Simulation summary

hydroxylated α-cristobalite SiO2(101) (single silanols, 4.9 OH/nm²), band of the O-H stretch of OH bonded to Zr (the 3rd highest in wavenumber of 3 such; one mode per cell) at the reacting site before the step Zr-O-H* + HfCl4 → Zr-O-HfCl3* + HCl (earlier: ZrCl4 binds at O-H and loses Cl as HCl, then H2O replaces the grafted group's Cl with OH, releasing HCl (three times)), 1.6 nm² surface cell by rev-vdW-DF2 (remark: not checked against measurements) -> IR band intensity per simulation cell (electric field along the surface normal) 16 km/mol